hybrid DFT (HSE06) run on (010) In4GaAsSb4 surface (Imm2), 9.0 Å film finished: electron affinity = 3.82 eV
OFR2 run on SrPd2ZnGa (I-4m2), neutral O interstitial, 25-atom cell finished: electronic DOS in a window of about ±0.4 eV centered on the Fermi energy = 0.403 states/eV per atom
DFT (PBEsol) run on ordered Mg0.5Cd0.5Zr3 (Cmmm) finished: electronic DOS in a window of about ±0.4 eV centered on the Fermi energy = 0.957 states/eV per atom, G_VRH = 44.80 GPa, VRH-averaged elastic modulus E = 115.9 GPa, mixing energy relative to MgZr3 and CdZr3 in the I4/mmm structure = 3.144 meV per atom, Poisson's ratio (Voigt–Reuss–Hill average) = 0.294, polycrystalline P-wave velocity = 4.805 km s⁻¹
MACE-MPA-0 (machine-learned potential) run on Pd4Cd3Ag2 (Immm) finished: polycrystalline transverse sound velocity = 1.768 km s⁻¹, Debye temperature (elastic) = 228.4 K
DFT (r2SCAN) run on Nb4GaC2P (P-6m2), neutral Nb interstitial, 32-atom cell finished: electronic DOS in a window of about ±0.4 eV centered on the Fermi energy = 0.336 states/eV per atom
DFT (r2SCAN) run on TiIrSi (Pnma), substitutional Au on the Ir site, 1 in 8 finished: lattice parameter along the a axis = 6.293 Å, b lattice parameter = 3.837 Å, unit cell dimension c = 7.246 Å, avg. dopant–NN distance (4 neighbors) = 2.478 Å, ΔV/V (per-atom volumes) = 0.867 %
DFT (r2SCAN) run on Zn5SeTe4 (I-4m2), (100) surface, 6.4 Å film finished: ionization energy = 5.46 eV
r²SCAN+SOC run on (010) Ti5Sb surface (Cmmm), 13.0 Å film (remark: doubtful: it includes the strain energy of another functional's geometry) finished: E_surf = 2.26 J m⁻²
hybrid DFT (HSE06) run on (10-10) GaAl2N3 surface (P31m), 9.4 Å film finished: ionization energy = 6.54 eV
hybrid DFT (HSE06) run on RhMnNi2Se8 (C2/m) (remark: not the ground state) finished: electronic DOS in a window of about ±0.4 eV centered on the Fermi energy = 0.252 states/eV per atom, spin polarisation of the electronic states near the Fermi level = 37.84 %, maximum site-projected spin moment = 3.680 μB
SOGGA run on (010) TiCo6Al5 surface (Cmmm), 12.0 Å film finished: work function φ = 4.92 eV
DFT (PBEsol) run on Pb3Zn2S5 (C2/m), (010) surface, 4.1 Å film finished: E_surf = 0.24 J m⁻²
r²SCAN+D3(BJ)-ATM run on YOCl (R-3m), S substituting for Cl, 1 in 8 finished: substitution energy = 3.41 eV
hybrid DFT (HSE06) run on (10-10) Pd5Zn surface (P-62m), 12.3 Å film finished: calculated energy band gap = 0.00 eV
PET-MAD-S 1.6 (machine-learned potential) run on ordered PbS0.5Se0.5 (Fmmm) finished: V/N = 28.1 Å³/atom
DFT (LDA) run on (11-20) Mg4IrPdIn2 surface (P-6m2), 9.2 Å film (remark: doubtful: it includes the strain energy of another functional's geometry) finished: E_surf = 1.26 J m⁻²